[r2SCAN] Y2HfZrZn12 (space group #187): calculated band-gap energy = 0.00 eV